Computed values

With HSE, we obtain for a chlorine substitutional on carbon in 3C-SiC (F-43m, #216) (3C polytype, charge +2, spin 1/2, about Td symmetry, nucleus: Si with 3 C at 1.82 Å and 1 Cl at 2.31 Å, with the most spin, mean of 4 alike) (remark: the cell is far too small for this state; the isotropic part lacks core polarization) a smallest-magnitude principal value of the ²⁹Si hyperfine tensor of -6.93 MHz, a ²⁹Si principal hyperfine coupling constant (intermediate in magnitude) of -6.93 MHz and a largest-magnitude principal component of A(²⁹Si) of -27.7 MHz.

With HSE, we obtain for indium at a substitutional site in Si (charge 0, spin 1/2, about Cs symmetry, nucleus: Si with 4 Si at 2.34 to 2.36 Å, 6.16 Å from the atom with the most spin) (remark: the cell is far too small for this state; the isotropic part lacks core polarization) a smallest-magnitude principal value of the ²⁹Si hyperfine tensor of 1.19 MHz, a ²⁹Si principal hyperfine coupling constant (intermediate in magnitude) of 1.30 MHz and a largest-magnitude principal component of A(²⁹Si) of -7.94 MHz.

Calculations on a zinc substitutional on silicon in β-Si3N4 (charge 0, spin 1, about Cs symmetry, nucleus: Si with 4 N at 1.72 to 1.73 Å, 4.1 Å from the atom with the most spin, mean of 2 alike) with HSE (remark: the isotropic part lacks core polarization) yield a smallest-magnitude principal value of the ²⁹Si hyperfine tensor of 13.3 MHz, a ²⁹Si principal hyperfine coupling constant (intermediate in magnitude) of 13.6 MHz and a largest-magnitude principal component of A(²⁹Si) of 14.0 MHz.

Calculations on a vacancy of O next to a vacancy of Si in α-quartz SiO2 (P3221) (charge -1, spin 1/2, about C1 symmetry, nucleus: Si with 4 O at 1.60 to 1.65 Å, 3.74 Å from the atom with the most spin) with HSE (remark: the isotropic part lacks core polarization) yield a smallest-magnitude principal value of the ²⁹Si hyperfine tensor of 3.22 MHz, a ²⁹Si principal hyperfine coupling constant (intermediate in magnitude) of 12.9 MHz and a largest-magnitude principal component of A(²⁹Si) of 13.3 MHz.